First-principles data

When CuPtPSe2(001) surface [No. 36] (2 Se termination above Pt and, on the other side, P termination above Cu) is calculated with DFT (r2SCAN), the γ_avg is 0.75 J m-2 and the mean tensile surface stress τ (in-plane average) is 0.8 N/m. We ran DFT (r2SCAN) on the (111) surface of Na14LiBa14N6 [Fm-3m] (ending in 2 Na (out of 3 Na) over 3 Na and Ba and, on the other side, ending in Na (out of 3 Na) over 3 Na and Ba) and found that its γ_avg is 0.20 J m-2 and its mean tensile surface stress τ (in-plane average) is 0.1 N/m. When MAX-phase Ti2GeC(10-11) surface (Ti termination above C and, on the other side, Ge termination above Ti and C) is calculated with DFT (r2SCAN), the γ_avg is 2.09 J m-2 and the mean tensile surface stress τ (in-plane average) is 2.1 N/m. When G-phase Ti6Co16Si7(111) surface (3 Si termination above Co, 3 Co, 3 Ti, 3 Co and CoSi4 and, on the other side, Co termination above 3 Co, 3 Ti, 3 Co and Co) is calculated with DFT (r2SCAN), the γ_avg is 2.43 J m-2 and the mean tensile surface stress τ (in-plane average) is 1.3 N/m. When Hf3B4(101) surface [No. 71] (half a layer of B termination above Hf and B and, on the other side, half a layer of B termination above Hf) is calculated with DFT (r2SCAN), the γ_avg is 3.29 J m-2 and the mean tensile surface stress τ (in-plane average) is 3.5 N/m. We ran DFT (r2SCAN) on Ba2ZnMoO6(100) surface [No. 225] (O termination above 2 Ba and, on the other side, ZnMoO4 termination above O) and found that its γ_avg is 1.12 J m-2, its offset of occupied surface levels above the VB edge is 0.77 eV and its mean tensile surface stress τ (in-plane average) is 1.9 N/m. When Cu3SiO4(111) surface [No. 121] (O termination above CuSi and, on the other side, O termination above 2 Cu) is calculated with DFT (r2SCAN), the γ_avg is 0.71 J m-2 and the mean tensile surface stress τ (in-plane average) is 0.9 N/m. We ran DFT (r2SCAN) on YbRu3B2(0001) surface [No. 191] (YbB2 termination above 3 Ru and, on the other side, 3 Ru termination above YbB2) and found that its γ_avg is 2.58 J m-2 and its mean tensile surface stress τ (in-plane average) is -0.2 N/m.